Computed values

Compound & Space group & Functional & Titanium electric field gradient (V_zz) [×10²¹ V/m²] & EFG asymmetry parameter η at the Ti site & Size of the Ti NMR quadrupolar coupling C_Q [MHz] & Highest-frequency Ti NQR line [MHz] \\
\hline
Gd2TiO5 & #62 & r2SCAN meta-GGA & 4.99 & 0.27 & 29.8 & 6.34 \\